DFT results

Crystal	Symmetry	Method	Energy of formation [eV per atom]
La1 Nb1 O6 Si1	P3̄1c	HSE06	-3.05
In1 P1 Te1	C2/m	r²SCAN+D3(BJ)	-0.11